Simulation summary

Within optB88-vdW, WMo3Te8 (space group Pmm2) (-1% uniaxial strain along [001]) (remark: doubtful) is found to have a hole eff. mass (directional harmonic avg.) of 1.442 m₀.